Formula & Symmetry & Case & Theory & Remark & Result & observed \\
\hline
HfPtS4 & - & sheet & r2SCAN+rVV10 & - & electron affinity 5.28 eV & - \\
NbTi$_{4}$Zr$_{3}$N$_{8}$ & No. 6 & S replacing N (site 3 of 8), with 12.5% sulfur & PBE & - & lattice constant a 5.512 Å; lattice constant b 3.167 Å; lattice constant c 10.71 Å; mean distance from the doped site to its 6 nearest neighbours 2.503 Å; change in volume per atom 6.978 % & - \\
ordered In$_{0.25}$Ga$_{0.5}$Al$_{0.25}$P & No. 38 & neutral P on the In site, simulation box of 32 atoms & r2SCAN & - & mean outward shift of the defect site's first shell of neighbours -0.080 Å; largest shift of a host atom 0.142 Å & - \\
Li2Na5AgO4 & C2/m & - & PBE & doubtful & hole mass (harmonic mean over directions) 3.253 m_e & - \\
Zr6CN5 & C2/m & - & r2SCAN & - & density of states within about 0.4 eV of the Fermi level 0.287 states/eV per atom & - \\
YGe$_{2}$TaO$_{8}$ & No. 82 & - & PBEsol & - & bulk modulus 214 GPa & - \\
PbBaS$_{2}$(11$\bar{2}$0) surface & No. 166 & 8.7 Å thick layer & HSE06@PBE & - & calculated band gap 2.72 eV & - \\
ZrTaCN(110) surface & No. 123 & 6.7 Å thick layer & PBEsol & - & mean distance to the nearest neighbour 2.181 Å; distance between the film's outermost nuclei 4.665 Å; shortest distance between two atoms 2.069 Å & - \\
Hg$_{3}$SeTe$_{2}$(11$\bar{2}$0) surface & No. 156 & 6.8 Å thick layer & HSE06 & - & electron affinity 4.08 eV & - \\
NaCl-type LaSb(110) surface & - & 6.8 Å thick layer & PBEsol & - & density of states within about 0.2 eV of the Fermi level 0.562 states/eV per atom & - \\
TaNbCN & P3m1 & P substituting for C, 25% P & PBE & - & density of states within about 0.4 eV of the Fermi level 0.389 states/eV per atom & - \\
Si$_{2}$GeN$_{4}$ & No. 227 & - & PBE+D3(BJ) & - & calculated band gap 3.03 eV & - \\
Si$_{6}$CGe$_{5}$ & No. 156 & neutral Si vacancy (site 6 of 6), 36-atom supercell, elemental reference states & PET-OMat-S (machine-learned potential) & - & formation energy 2.89 eV & - \\
Zn$_{3}$Pd$_{3}$NiLa$_{2}$Ge$_{3}$ & No. 156 & - & PBEsol & - & volume 17.5 Å³ per atom & - \\
calcite-type ScBO$_{3}$ & - & Ge replacing B, substitution level 1/8 & PBEsol & - & net spin moment of the cell 0.999 μB; largest spin moment on one atom 0.330 μB & - \\
hexagonal close-packed Zr(10$\bar{1}$1) surface & - & 9.9 Å thick layer & r2SCAN & doubtful: it includes the strain energy of another functional's geometry & surface energy 1.72 J/m² & Zr (α (hcp), P63/mmc): mean surface energy 1.9 J/m² \\
AlGaNAs(11$\bar{2}$0) surface & No. 160 & 5.3 Å thick layer & PET-OMAD-S (machine-learned potential) & - & surface energy 0.52 J/m² & - \\
ordered Cs$_{1.5}$Rb$_{0.5}$PdBiAs & No. 38 & - & LDA & - & volume 33.8 Å³ per atom & - \\
Au & - & (111) thin film, around 12 angstroms thick, outermost gold swapped out for iron & PBE & - & magnetic moment 1.20 μB per atom & - \\
NbScP$_{2}$Br$_{2}$ & No. 6 & isolated sheet, 1 ML & LDA & doubtful & ionization energy 5.94 eV & - \\
ordered Zr$_{0.5}$Ti$_{0.5}$Se$_{1.5}$Te$_{0.5}$ & No. 6 & - & PBE+D3(BJ) & - & mean spacing of the layers 6.148 Å & - \\
Co$_{4}$MoNb & No. 216 & - & PBEsol & - & lattice constant a 6.581 Å & - \\
Al$_{5}$Cu$_{4}$Ag & No. 12 & neutral Cu vacancy (11-fold site), simulation box of 30 atoms & PBE & - & density of states within about 0.4 eV of the Fermi level 0.225 states/eV per atom & - \\
MoTaS$_{2}$Te$_{2}$ & No. 187 & neutral Te vacancy, simulation box of 24 atoms & rev-vdW-DF2 & - & density of states within about 0.4 eV of the Fermi level 0.366 states/eV per atom & - \\